DFT results

We ran DFT-r2SCAN on an O atom (bonded to 1 In and 2 Ga; 3.09 Å from the defect) at an O vacancy holding one H (charge -1; as H on metal; the missing O was bonded to 1 In, 1 Ga and 1 Zn; nearest metals In at 1.7 Å, Ga at 1.8 Å, Ga at 2.7 Å, Ga at 3.1 Å and In at 3.7 Å) in amorphous In-Ga-Zn oxide (In:Ga:Zn = 3:2:1) (remark: such values missed their lab check; a learned potential made the glass; metals trap two of the electrons, and in HSE06 such forms are almost never as stable as charge +1; includes a lasting rearrangement of the glass) and found that its ¹⁷O QCC (C_Q) is 5.15 MHz and its asymmetry parameter η of the electric field gradient tensor is 0.50.